Task: estimate the PET-OMAD-S (machine-learned potential) result for Cu2MgSnS2Se2 (C2) (remark: without LO-TO splitting).
Answer: maximum zone-center phonon frequency (no LO-TO splitting) 342 1/cm

Q: What does DFT-PBEsol give for LiAgF2 (Pmma) (remark: doubtful: it relaxed to a cell whose proportions differ from the given one's by over 8%; without LO-TO splitting)?
A: The maximum zone-center phonon frequency (no LO-TO splitting) is 403 1/cm.

Q: What does DFT-PBEsol give for Hf2Ni2GaBi (P-4m2) (remark: without LO-TO splitting)?
A: The maximum zone-center phonon frequency (no LO-TO splitting) is 233 1/cm.

Task: estimate the PET-OMat-S (machine-learned potential) result for Sc2Pt2Ge3 (Cmcm) (remark: without LO-TO splitting).
Answer: maximum zone-center phonon frequency (no LO-TO splitting) 293 1/cm

Task: estimate the DFT-PBEsol result for CaSiN2 (P4/nmm) (remark: without LO-TO splitting).
Answer: maximum zone-center phonon frequency (no LO-TO splitting) 957 1/cm

Task: estimate the MACE-MPA-0 (machine-learned potential) result for BaSr2CaMg4Co4Cd8 (I4/mmm) (remark: without LO-TO splitting).
Answer: maximum zone-center phonon frequency (no LO-TO splitting) 332 1/cm

Task: estimate the MACE-MPA-0 (machine-learned potential) result for Ru3Ir2Co2 (R-3m) (remark: without LO-TO splitting).
Answer: maximum zone-center phonon frequency (no LO-TO splitting) 211 1/cm

Q: What does r2SCAN+D3(BJ) give for C4H6N2Te2Ge (Pmmn) (at 1 GPa) (remark: without LO-TO splitting)?
A: The maximum zone-center phonon frequency (no LO-TO splitting) is 3164 1/cm.

Q: What does hybrid DFT (HSE06) give for YIr2GeP (I4mm) (remark: without LO-TO splitting)?
A: The maximum zone-center phonon frequency (no LO-TO splitting) is 440 1/cm.

Q: What does DFT-PBEsol give for Cd6InSb (I4/mmm) (remark: without LO-TO splitting)?
A: The maximum zone-center phonon frequency (no LO-TO splitting) is 165 1/cm.

Q: What does PET-OMat-S (machine-learned potential) give for Ni6Al5Ge (Cmmm) (remark: without LO-TO splitting)?
A: The maximum zone-center phonon frequency (no LO-TO splitting) is 348 1/cm.

Task: estimate the DFT-PBEsol result for ordered MnS0.5Te0.5 (Pmc2_1) (remark: without LO-TO splitting).
Answer: maximum zone-center phonon frequency (no LO-TO splitting) 294 1/cm

Task: estimate the PET-MAD-S 1.6 (machine-learned potential) result for MgAg2F8 (I422) (remark: without LO-TO splitting).
Answer: maximum zone-center phonon frequency (no LO-TO splitting) 561 1/cm

Q: What does GFN1-xTB (tight binding) give for ordered AlP0.75As0.25 (R3m) (remark: without LO-TO splitting)?
A: The maximum zone-center phonon frequency (no LO-TO splitting) is 423 1/cm.

Q: What does DFT (r2SCAN) give for Co2Pt7 (Fmmm) (remark: without LO-TO splitting)?
A: The maximum zone-center phonon frequency (no LO-TO splitting) is 217 1/cm.

Q: What does DFT-PBEsol give for RbAlHf2O6 (P4/mmm) (remark: without LO-TO splitting)?
A: The maximum zone-center phonon frequency (no LO-TO splitting) is 787 1/cm.

Q: What does hybrid DFT (HSE06) give for Pt2Cu3 (I4/mmm) (remark: without LO-TO splitting)?
A: The maximum zone-center phonon frequency (no LO-TO splitting) is 234 1/cm.

Q: What does SevenNet-0 (machine-learned potential) give for Cu2SnSeTe2 (Cmc2_1) (remark: without LO-TO splitting)?
A: The maximum zone-center phonon frequency (no LO-TO splitting) is 172 1/cm.

Q: What does optB88-vdW give for KIrSe2 (R-3m) (remark: without LO-TO splitting)?
A: The maximum zone-center phonon frequency (no LO-TO splitting) is 212 1/cm.

Task: estimate the DFT-PBEsol result for MgSb2O6 (magnesium antimonate) (C2/m) (remark: without LO-TO splitting).
Answer: maximum zone-center phonon frequency (no LO-TO splitting) 793 1/cm

Task: estimate the MACE-MPA-0 (machine-learned potential) result for CrFe3S4 (P-43m) (remark: without LO-TO splitting).
Answer: maximum zone-center phonon frequency (no LO-TO splitting) 354 1/cm

Task: estimate the DFT-PBEsol result for V5Pb (Cmmm) (remark: without LO-TO splitting).
Answer: maximum zone-center phonon frequency (no LO-TO splitting) 321 1/cm

Q: What does PET-OMAD-S+D3(BJ) (machine-learned potential) give for C7H10NO5P (P-1) (at 2 GPa) (remark: without LO-TO splitting)?
A: The maximum zone-center phonon frequency (no LO-TO splitting) is 3156 1/cm.

Task: estimate the PET-OMat-S (machine-learned potential) result for YSc2GaN4 (Cm) (remark: without LO-TO splitting).
Answer: maximum zone-center phonon frequency (no LO-TO splitting) 614 1/cm

Q: What does MACE-MPA-0 (machine-learned potential) give for Al2NiCu2 (I4/mmm) (remark: without LO-TO splitting)?
A: The maximum zone-center phonon frequency (no LO-TO splitting) is 335 1/cm.

Q: What does PET-MAD-S 1.6 (machine-learned potential) give for Lu3O4Br (P4/mmm) (remark: without LO-TO splitting)?
A: The maximum zone-center phonon frequency (no LO-TO splitting) is 581 1/cm.

Q: What does DFT (r2SCAN) give for YPt2Ge2 (P4/nmm) (at 3 GPa) (remark: doubtful: it relaxed to a cell whose proportions differ from the given one's by over 8%; without LO-TO splitting)?
A: The maximum zone-center phonon frequency (no LO-TO splitting) is 266 1/cm.

Q: What does SevenNet-0+D3(BJ) (machine-learned potential) give for MgCdSn2O4 (Pmm2) (remark: without LO-TO splitting)?
A: The maximum zone-center phonon frequency (no LO-TO splitting) is 598 1/cm.

Q: What does hybrid DFT (HSE06) give for Nb2NiAs (P2_1/m) (remark: without LO-TO splitting)?
A: The maximum zone-center phonon frequency (no LO-TO splitting) is 323 1/cm.

Q: What does PET-OMAD-S (machine-learned potential) give for Rb3Nb2S11 (C2/c) (remark: without LO-TO splitting)?
A: The maximum zone-center phonon frequency (no LO-TO splitting) is 514 1/cm.

Task: estimate the SevenNet-0 (machine-learned potential) result for KVCl6 (F-43m) (remark: without LO-TO splitting).
Answer: maximum zone-center phonon frequency (no LO-TO splitting) 330 1/cm

Q: What does GFN1-xTB (tight binding) give for In4P2AsSb (P3m1) (remark: without LO-TO splitting)?
A: The maximum zone-center phonon frequency (no LO-TO splitting) is 335 1/cm.